compound & system & theory & remark & result \\
\hline
chlorinated α-Al2O3(0001), with 5.1 terminal Cl and 5.1 bridging OH per nm² & recoil ejection of OH from the surface, OH launched as a whole along the outward normal, its O having 3 bonds to surface Al and lying 2.63 Å below the outermost atom, 1.37 nm² surface cell, T = 0 K & PBEsol on r2SCAN geometries & not checked against measurements & neutral OH removal energy at frozen geometry 7.10 eV \\
CH₃/Rh(111) precovered with hfac at a density of 1.3 nm⁻² & 1.57 nm² cell, hfac: hexafluoroacetylacetonate & optB88-vdW//rev-vdW-DF2 & the same calculation in rev-vdW-DF2 missed its lab check on clean surfaces; the clean surface's cell may differ in width & adsorption energy penalty vs. the clean surface (positive = weaker binding) -0.14 eV \\
In₂O₃ with an amorphous structure & O atom (bonded to 3 In at 2.13 to 2.26 Å), pristine structure from quench run 5 & r2SCAN with semicore states & such values missed their lab check; a learned potential made the glass; the sign means little, as η is near 1 & C_Q (e²qQ/h) of ¹⁷O 2.97 MHz \\
α-cristobalite SiO₂(101) with 4.9 Q³ silanols/nm² & N atom (in C8H21N2Sn; bonded to 2 C and Sn; accepting an H bond from O; one of 2 alike) of the adsorbed product of the step O-H* + Sn(tBu)(NMe2)3 → O-Sn(tBu)(NMe2)2* + HNMe2, surface coverage 0.61 nm⁻² & PBEsol ΔSCF on r2SCAN+rVV10 geometries & not checked against measurements; the product may have lower forms & core-level N 1s binding-energy shift (relative to N bonded to 2 C and Sn in gaseous Sn(tBu)(NMe2)3) 0.93 eV \\